First-principles data

formula; symmetry; system; functional; remark; result
C (carbon); #227; substitutional Au, net magnetization 2 μB (q = +1), 3 μB (q = 0); DD-r2SCAN; the spin is unsure; "ΔQ (+1/0) 1.09 amu^½ Å; maximum atomic displacement between charge states +1 and 0 0.08 Å"
amorphous ternary oxide containing indium and gallium in a mole ratio of 1 to 5; -; "Ga atom (bonded to 5 O; 2.76 Å from the defect) at interstitial H (charge -1; as a hydroxyl; nearest metals Ga at 2.6 Å, Ga at 2.6 Å, Ga at 2.7 Å, Ga at 2.8 Å and Ga at 3.0 Å)"; DFT-r2SCAN; "not checked against measurements; a learned potential made the glass; metals trap two of the electrons, and in HSE06 such forms are almost never as stable as charge +1; includes a lasting rearrangement of the glass; without the cell's charged background, about 0.2 eV higher per unit of positive charge; with the core hole its sign may differ"; "Ga 1s BE shift (initial state only) vs. mean Ga BE of the defect-free film 0.35 eV; Ga 1s binding energy shift without final-state effects, relative to the same atom in the absence of the defect 0.35 eV"
otherwise H-covered Si(111); -; loss peak (mostly the Ge-H stretch of GeH bonded to three Si) in the infrared difference spectrum (after less before, reacting groups only, field normal to the surface, 20 cm-1 line width) of the step Cl* + H* → HCl(g) (at two neighbouring top atoms (Ge-Cl and Ge-H)), 1.2 nm² cell; r2SCAN+rVV10; the product may have lower forms; band position (harmonic approximation) 2078 cm⁻¹
tetragonal P42/nmc HfO₂ with La substituting 6.25% of the cation sites and charge-compensating vacancies on 1.56% of the O sites; -; coherent with the (111) plane of the polar phase at 0% biaxial strain, in its own most stable orientation, one SQS supercell (Hf₃₀La₂O₆₃); HSE06 on r2SCAN+rVV10 geometries; "the same calculation in r2SCAN+rVV10 missed its lab check; the tetragonal cell is distorted, and is tetragonal only on average"; energy above the polar Pca2_1 film 25.7 meV per formula unit
β-Si3N4(0001) with 6.0 NH2 and 6.0 NH per nm²; -; "reaction N-W(NtBu)2(NMe2)* + N2H4 → N-W(NtBu)2(NHNH2)* + HNMe2 (co-reactant's ligand exchange; following N-H* + W(NtBu)2(NMe2)2 → N-W(NtBu)2(NMe2)* + HNMe2; the grafted W is bonded to one NH of the surface), 1.50 nm² cell"; rev-vdW-DF2//r2SCAN+rVV10; r2SCAN+rVV10 missed its lab check on barriers; "E_a (from the adsorbed state) 1.05 eV; ΔE_TS (vs. separated reactants) 0.58 eV; E_a,rev (from adsorbed products) 0.81 eV"
the reaction Ta(CH3O)5(NH)* → Ta(CH3OH)(CH3O)4N* on N-terminated ε-TaN(10-11); -; -; harmonic transition-state theory on rev-vdW-DF2; this method missed its lab check on barriers; "log10 k_fwd (s⁻¹) at 200 °C 2.1; log10 k_fwd (s⁻¹) at 300 °C 4.0; log10 k_fwd (s⁻¹) at 400 °C 5.4; log10 of the reverse rate constant in s⁻¹ at 300 °C 10.2"
GaF3(01-12) at its fivefold site; -; ligand transfer F* + SiCl2(CH3)2 → Cl* + SiFCl(CH3)2, which hands Cl to a top Ga atom (originally bonded to 5 F), 2.01 nm² cell; ωB97M-V//r2SCAN+rVV10; "not checked against measurements; the ligand ends on another atom"; E(separated products) − E(most strongly bound state found) 1.35 eV
the reaction HCHO* → CH2* + O* on Mo(110) precovered with 6.2 Br per nm²; -; 1.12 nm² cell; RPBE//rev-vdW-DF2; any barrier to entering the layer is left out; E_TS − E(gas-phase reactant) -0.36 eV
In-Ga-Zn oxide (amorphous, 1:2:1 metal atomic ratio); -; "H atom (neighbours Ga at 1.58 Å (which has 3 O); nearest O at 2.45 and 2.64 Å) at an O vacancy with one H 2.0 Å away (charge 0; as H on metal; the missing O was bonded to 2 Ga and 1 Zn; the metals nearest to the vacant site are Ga at 1.6 Å, Zn at 2.1 Å, Ga at 2.3 Å, Ga at 3.1 Å and Zn at 3.1 Å)"; HSE06 on r2SCAN geometries; "not checked against measurements; a learned potential made the glass; this form is never the stable one in HSE06"; "¹H a_iso 31.4 MHz; principal value of A(¹H) with the smallest magnitude 27.9 MHz; middle eigenvalue of the ¹H hyperfine matrix (ordered by magnitude) 29.2 MHz; principal ¹H hyperfine coupling constant of greatest magnitude 37.0 MHz"
a free-standing (001) film of 3 cation layers cut from polar orthorhombic (Pca21) Hf0.5Zr0.5O2; -; polar axis c, Hf and Zr in alternate planes, with 1 × (F⁻ added on the positive face and O replaced by F on the negative face) per 26 Å² cell; LDA on r2SCAN+rVV10 geometries; "not checked against measurements; the bare film is only metastable"; total-energy change from the pristine slab per charge pair introduced at the surfaces, with HF as reactant and H₂O as product (negative = exothermic) -4.177 eV
AlClI₃* dissociation to AlClI₂* + I* on the (110) face of Al-terminated D0₂₃ (ZrAl3-type) ZrAl₃; -; -; harmonic transition-state theory on optB88-vdW//rev-vdW-DF2; "the same calculation in rev-vdW-DF2 missed its lab check on barriers; an earlier saddle may be higher"; "log10 k_fwd (s⁻¹) at 200 °C 12.1; log10 k_fwd (s⁻¹) at 300 °C 12.2; log10 k_fwd (s⁻¹) at 400 °C 12.3; log10 of the backward rate constant in site⁻¹ s⁻¹ at 300 °C and unit coverages 2.2"
monoclinic hafnium dioxide; -; complex of a Zr atom occupying a Hf lattice site and a Zr atom occupying a Hf lattice site, net magnetization 0 μB (q = 0), 1 μB (q = -1); DFT-r2SCAN; one charge would lose its carrier to a band; "ΔQ (0/-1) 1.72 amu^½ Å; maximum atomic displacement between charge states 0 and -1 0.16 Å"
gaseous C3H8; -; name: propane; binary-encounter-Bethe (BEB) theory on G0W0 levels//ωB97X-D3(BJ); not checked against measurements; energy of the electron-impact ionisation cross-section maximum 73 eV
AlN (aluminum nitride); -; complex of a Ga atom occupying an Al lattice site and a Mg atom occupying an Al lattice site, charge 0, spin 1/2, about Cs symmetry, nucleus: N with 2 Al at 1.90 Å, 1 Ga at 1.96 Å and 1 Mg at 2.24 Å, with the most spin; DD-PBE0 on HSE06 geometries; -; "isotropic hyperfine parameter A_iso of ¹⁴N 17.3 MHz; axial part b of the ¹⁴N hyperfine interaction (A∥ = a_iso + 2b) 31.2 MHz; C_Q(¹⁴N) 4.87 MHz; atomic spin population (Voronoi partitioning) 0.658 electrons"
bixbyite indium sesquioxide; -; complex of a N atom occupying an O lattice site and an In monovacancy, charge 0, spin 1, on the In site with 6 O at a mean 2.19 Å, about C1 symmetry, nucleus: In with 6 O at 2.12 to 2.22 Å, 4.91 Å from the atom with the most spin; DD-PBE0 on HSE06 geometries; -; "C_Q(¹¹⁵In) -108 MHz; atomic spin population (Voronoi partitioning) 0.001 electrons"
rutile (titania); -; Tc atom occupying a Ti lattice site, charge +1, spin 1, about C2 symmetry, nucleus: Ti with 6 O at 1.91 to 2.07 Å, 3.63 Å from the atom with the most spin, mean of 2 alike; r2SCAN on HSE06 geometries; -; atomic spin population (Voronoi partitioning) 0.015 electrons
chlorinated α-Al₂O₃(0001) surface with 5.1 terminal Cl/nm² and 5.1 bridging OH/nm²; -; etch step *AlCl + *OH + HF(g) → *AlCl-F + H2O(g) (HF turning OH into H2O), in-plane cell area of 1.37 nm²; rev-vdW-DF2//r2SCAN+rVV10; not checked against measurements; "adsorption energy ΔE_ads of the unreacted species (more negative = more strongly bound) -0.46 eV; relative energy of the separated products (separated reactants = 0) -0.13 eV"
4H-silicon carbide; -; complex of an O atom occupying a C lattice site and H at an interstitial site, quasi-cubic (k) C site, total magnetic moment 0 μB for q = +1 and 1 μB for q = 0, metastable configuration for q = +1; HISS; -; "ΔQ (+1/0) 1.37 amu^½ Å; maximum atomic displacement between charge states +1 and 0 0.29 Å"
amorphous ternary oxide containing indium and zinc in a mole ratio of 1 to 5; -; "Zn atom (bonded to 4 O; 3.56 Å from the defect) at interstitial H (charge -1; as a hydroxyl; nearest metals Zn at 2.4 Å, Zn at 2.4 Å, Zn at 2.6 Å, Zn at 2.8 Å and In at 2.9 Å)"; DFT-r2SCAN; "not checked against measurements; a learned potential made the glass; it may ionize in a larger cell; metals trap two of the electrons, and in HSE06 such forms are almost never as stable as charge +1; without the cell's charged background, about 0.2 eV higher per unit of positive charge; with the core hole its sign may differ"; "Zn 1s BE shift (initial state only) vs. mean Zn BE of the defect-free film 0.12 eV; Zn 1s binding energy shift without final-state effects, relative to the same atom in the absence of the defect 0.04 eV"
α-cristobalite SiO₂(101) with a single-silanol density of 4.9 nm⁻²; -; "band of the skeletal bend at CH bonded to two C and Hf (mixed with the bend of CH bonded to two C and Hf; skeletal bend at Hf bonded to 10 C, Cl and O; the higher in wavenumber of 2 such; 4 modes per cell) at the reacting site before the step O-Hf(C5H5)2Cl* + H2O → O-Hf(C5H5)2(OH)* + HCl (earlier: HfCp2Cl2 binds at O-H and loses Cl as HCl), simulation cell of 1.6 nm²"; r2SCAN+rVV10; -; weight of the assigned motion in the band 50 %
W (tungsten); #229; Ar–vacancy complex, Ar coordinated by 14 W, vacancy formation energy included, referenced to Ar gas; PBEsol on rescaled r2SCAN geometries; not checked against measurements; "solution energy without ZPE correction 8.94 eV; E_sol incl. r2SCAN ZPE 8.97 eV"
antipolar ZrO₂ (orthorhombic, Pbca, No. 61) with site occupancies of 6.25% La (cation) and 3.12% Cl (anion); -; fully relaxed, single Zr₃₀La₂O₆₂Cl₂ SQS; r2SCAN+rVV10; -; "average effective coordination number of Cl 3.3; average bond length of Cl 2.569 Å"
TaB₂ (tantalum diboride); #191; La diffusion by exchange with a vacancy, occupying the Ta lattice site, associated with a missing Ta atom; RPBE on r2SCAN geometries; not checked against measurements; solute–vacancy binding energy (positive = attractive) -0.01 eV
amorphous Ga-Zn oxide (Ga:Zn = 2:1); -; "Zn atom (bonded to 4 O; 3.27 Å from the defect) at an O vacancy (charge +2; the missing O was bonded to 2 Ga and 1 Zn; nearest metals Zn at 1.9 Å, Ga at 1.9 Å, Ga at 3.0 Å, Zn at 3.3 Å and Ga at 3.5 Å)"; HSE06 on r2SCAN geometries; "such values missed their lab check; a learned potential made the glass"; ⁶⁷Zn NQCC (C_Q) 26.1 MHz